| compound | space group | case | theory | remark | conduction-band effective mass [m₀] | experiment |
|---|---|---|---|---|---|---|
| Ba3ZrTi2O9 | P4mm | - | PBEsol+U | - | 0.69 | - |
| Ge2Sn3O10 | Cmmm | - | PBE | - | 0.17 | - |
| TaLi2SbO6 | R-3 | - | PBE | - | 0.63 | - |
| In2GeSiO7 | Cm | - | revPBE | - | 0.30 | - |
| 8H-SiC | P6_3mc | -0.8% strain applied along the [1-100] axis | PBE | - | 0.38 | unstrained SiC (phase not stated): electron mass 0.6 m_e (mean value) |
| Zn5MgSe6 | R3 | - | PBE | - | 0.11 | - |
| LiPF6 | R-3 | - | PBEsol | - | 0.84 | - |
| TaBiBa2O6 | Pmm2 | - | r²SCAN+rVV10 | - | 1.12 | - |
| AgH4SbO4 | P2/m | - | LDA | - | 0.51 | - |
| wurtzite AlAs | P6_3mc | with the lattice vectors of GaAs | PBE | - | 0.13 | unstrained AlAs (F-43m): electron mass 0.71 m_e (low temperature) |
| AlInO3 | P63/mmc | - | r2SCAN | - | 0.29 | - |
| cubic ZrSrO3 | - | at 7.5 GPa | r2SCAN | - | 0.50 | - |
| SnSi3Ge4 | P-43m | - | PBEsol | doubtful: the gap is so narrow that the bands may be inverted | 0.08 | - |
| MgSiO3 | R3c | biaxial ε∥ = -1.2%, (0001) plane | WC | - | 0.44 | - |
| HfZr4O10 | Immm | at 6 GPa | PBEsol | - | 0.76 | - |
| TiF2Cl2 | Cmmm | biaxial ε∥ = -1%, (010) plane | r2SCAN | doubtful | 1.43 | - |